Calculated properties

1. In₃GaAl₃N₇ in Cm, P replacing N (site 7 of 7), 1 in every 21 substituted: r2SCAN+D3(BJ) calculated widest gap near the Fermi level 0.946 eV, calculated gap between filled and empty levels 0.946 eV
2. tavorite-type LiPVO₄F, Sn replacing P, 1 in every 4 substituted: HISS (remark: doubtful) calculated widest gap near the Fermi level 3.756 eV
3. ordered HfS₁.₆Se₀.₄, freestanding sheet: HSE12s calculated widest gap near the Fermi level 1.908 eV, calculated gap between filled and empty levels 1.908 eV
4. Ca2SnSe4 in Cmmm, neutral Sn interstitial, 28-atom cell: r²SCAN calculated widest gap near the Fermi level 0.603 eV, calculated gap between filled and empty levels 0.000 eV
5. Ga₃NP₂ in Imm2, neutral Ga vacancy (next to 1 N), 30 atoms per supercell: DD-r2SCANH (remark: doubtful: the k-mesh, or the interpolation on it, may be too coarse) calculated widest gap near the Fermi level 0.261 eV, calculated gap between filled and empty levels 0.261 eV
6. Ga₆P₂AsSb₃ in P3m1: r2SCAN50 calculated widest gap near the Fermi level 2.229 eV, calculated gap between filled and empty levels 2.229 eV
7. NaScAg₂Cl₆ in R3, Au replacing Ag (site 2 of 2), 1 in every 8 substituted: GGA-PBEsol calculated widest gap near the Fermi level 2.354 eV, calculated gap between filled and empty levels 2.354 eV
8. Tl₃TiOF₅ in P1, neutral Tl vacancy (site 3 of 3), 30 atoms per supercell: r²SCAN calculated widest gap near the Fermi level 2.402 eV, calculated gap between filled and empty levels 0.755 eV